## TiN (100), bare, WCl5 adsorbed on a full inhibitor layer of bis(dimethylamino)dimethylsilane (bound by SiMe2(NMe2)2 → SiC4H12N* + C2H6N*; 1.1 per nm²), less one molecule per cell,, cell footprint 1.78 nm², gas pressure set to 10 Pa
transition-state theory on rev-vdW-DF2//r²SCAN+rVV10 results
remark: not checked against measurements; its electronic state is in doubt; with estimated vibrations
log10 of the equilibrium fractional coverage by the intact molecule, ignoring reactions (400 °C): 0.0

## clean (110) facet of W, HfCl4 adsorbed on a full inhibitor layer of hexanethiol (bound by HexSH → C6H13S* + ½ H2; 6.1 per nm²), less one molecule per cell,, cell footprint 1.48 nm², gas pressure set to 10 Pa
transition-state theory on r²SCAN+rVV10 results
remark: not checked against measurements; the reference layer relaxed to a lower form; with estimated vibrations
log10 of the equilibrium fractional coverage by the intact molecule, ignoring reactions (250 °C): -8.9

## amorphous MoO3 with 4.1 OH per nm² (a model of molybdenum's native oxide), tricarbonyl(2,3-dimethylbutadiene)ruthenium adsorbed, 1.46 nm² cell, gas at 10 Pa
transition-state theory on HSE06-D3(BJ)//r²SCAN+rVV10 results
remark: not checked against measurements; an electron probably moves on adsorption; one patch of a glass that a learned potential made
log10 of the equilibrium fractional coverage by the intact molecule, ignoring reactions (250 °C): -7.3

## amorphous HfO2 with 6.7 OH/nm², HfCl4 adsorbed on a full inhibitor layer of pyrrole (bound by pyrrole + OH* → C4H4N* + H2O; 3.3 per nm²), less one molecule per cell,, cell footprint 1.19 nm², gas pressure set to 10 Pa
transition-state theory on r²SCAN+rVV10 results
remark: not checked against measurements; one patch of a glass that a learned potential made; with estimated vibrations
log10 of the equilibrium fractional coverage by the intact molecule, ignoring reactions (250 °C): 0.0

## amorphous Al2O3 with 7.2 OH/nm², benzotriazole adsorbed, cell footprint 1.11 nm², gas pressure set to 10 Pa
transition-state theory on rev-vdW-DF2//r²SCAN+rVV10 results
remark: not checked against measurements; includes a surface proton's move; one patch of a glass that a learned potential made; the slab has a lower form
log10 of the equilibrium fractional coverage by the intact molecule, ignoring reactions (250 °C): -1.5

## a-Si3N4 with an areal density of 4.3 per nm² for NH2 and 4.3 per nm² for NH, bis(ethylcyclopentadienyl)ruthenium adsorbed on a full inhibitor layer of butanoic acid (bound by nPrCOOH + NH2* → C4H7O2* + NH3; 4.3 per nm²), less one molecule per cell,, cell footprint 1.16 nm², gas pressure set to 10 Pa
transition-state theory on HSE06-D3(BJ)//r²SCAN+rVV10 results
remark: not checked against measurements; one patch of a glass that a learned potential made; the slab has a lower form; with estimated vibrations
log10 of the equilibrium fractional coverage by the intact molecule, ignoring reactions (250 °C): -7.8

## clean (111) facet of Cu, trichloro(cyclopentadienyl)hafnium adsorbed on a full inhibitor layer of aniline (bound by aniline → C6H6N* + ½ H2; 5.4 per nm²), less one molecule per cell,, cell footprint 1.48 nm², gas pressure set to 10 Pa
transition-state theory on rev-vdW-DF2//r²SCAN+rVV10 results
remark: not checked against measurements; with estimated vibrations
log10 of the equilibrium fractional coverage by the intact molecule, ignoring reactions (250 °C): -9.7

## model native oxide of Cu: Cu2O(100), bridging OH coverage 5.6 per nm², (ethylcyclopentadienyl)(pyrrolyl)ruthenium adsorbed, cell footprint 1.43 nm², gas pressure set to 10 Pa
transition-state theory on HSE06-D3(BJ)//r²SCAN+rVV10 results
remark: not checked against measurements
log10 of the equilibrium fractional coverage by the intact molecule, ignoring reactions (250 °C): -2.5

## amorphous SiO2 with 4.1 OH/nm², RuO4 adsorbed on a full inhibitor layer of (dimethylamino)trimethylsilane (bound by SiMe3(NMe2) + H* → SiC3H9* + C2H7N; 2.8 per nm²), less one molecule per cell,, cell footprint 1.45 nm², gas pressure set to 10 Pa
transition-state theory on rev-vdW-DF2//r²SCAN+rVV10 results
remark: not checked against measurements; one patch of a glass that a learned potential made; the slab has a lower form; with estimated vibrations
log10 of the equilibrium fractional coverage by the intact molecule, ignoring reactions (250 °C): -8.7

## clean (0001) facet of Ru, NH3 adsorbed on a full inhibitor layer of bis(dimethylamino)dimethylsilane (bound by SiMe2(NMe2)2 → SiC6H17N2* + ½ H2; 1.9 per nm²), cell footprint 1.57 nm², gas pressure set to 10 Pa
transition-state theory on rev-vdW-DF2//r²SCAN+rVV10 results
remark: r2SCAN+rVV10 missed its lab check on layers' densities and losses; the reference surface relaxed to a lower form
log10 of the equilibrium fractional coverage by the intact molecule, ignoring reactions (250 °C): -8.6

## clean TiSi2(001) with the C54 structure, MoOF4 adsorbed, cell footprint 1.57 nm², gas pressure set to 10 Pa
transition-state theory on rev-vdW-DF2//r²SCAN+rVV10 results
remark: not checked against measurements; a lower, reacted state exists; the slab has a lower form
log10 of the equilibrium fractional coverage by the intact molecule, ignoring reactions (250 °C): 0.0

## amorphous Ta2O5 with 4.7 OH per nm², tricarbonyl(trimethylenemethane)ruthenium adsorbed on a full inhibitor layer of acetic acid (bound by AcOH + OH* → C2H3O2* + H2O; 3.9 per nm²), less one molecule per cell,, 1.27 nm² cell, gas at 10 Pa
transition-state theory on r²SCAN+rVV10 results
remark: not checked against measurements; one patch of a glass that a learned potential made; the slab has a lower form; with estimated vibrations
log10 of the equilibrium fractional coverage by the intact molecule, ignoring reactions (250 °C): -3.3

## amorphous InGaZnO4 with 6.9 OH/nm², tetrakis(dimethylamido)hafnium adsorbed, cell footprint 1.16 nm², gas pressure set to 10 Pa
transition-state theory on rev-vdW-DF2//r²SCAN+rVV10 results
remark: not checked against measurements; a lower, reacted state exists; one patch of a glass that a learned potential made; the slab has a lower form
log10 of the equilibrium fractional coverage by the intact molecule, ignoring reactions (250 °C): 0.0

## clean (110) facet of Mo, trimethylindium adsorbed on a full inhibitor layer of aniline (bound by aniline → C6H6N* + ½ H2; 2.6 per nm²), less one molecule per cell,, cell footprint 1.54 nm², gas pressure set to 10 Pa
transition-state theory on optB88-vdW//r²SCAN+rVV10 results
remark: not checked against measurements; with estimated vibrations
log10 of the equilibrium fractional coverage by the intact molecule, ignoring reactions (250 °C): 0.0